Calculated properties

CHGNet 0.3.0 (machine-learned potential) predicts that CaPbTi2O6 [P4/mmm] has a volume of 12.1 Å³/atom. MACE-MPA-0+D3(BJ) (machine-learned potential) gives monoclinic Ca4Se3Te [Cm] a volume of 37.2 Å³/atom. r2SCAN+rVV10 predicts that CGaNb2 MAX phase (keeping the Nb2AlC lattice) has a density of states within about 0.2 eV of the Fermi level of 0.413 states/eV per atom. GGA-PBE predicts that monoclinic LuO4Ta [P2_1] (remark: doubtful) has a hole mass (harmonic mean over directions) of 2.102 m_e. SevenNet-l3i5 (machine-learned potential) gives monoclinic CdCuO6Zn4 [Cm] an energy of formation of -1.15 eV/atom. BLYP predicts that monoclinic N3TiZr2 [C2/m] has a density of states within about 0.4 eV of the Fermi level of 0.370 states/eV per atom. LDA gives hexagonal La2SSe2 [P-6m2] (-1.5% biaxial strain parallel to (10-10)) an energy relative to the unstrained cell of 3.419 meV/atom and a mean in-plane stress, positive in tension of -1.053 GPa. PET-MAD-S 1.6 (machine-learned potential) gives cubic Cl6CsRbTlY [F-43m] a lowest optical phonon at the zone centre (negative if imaginary) of -63.19 cm⁻¹.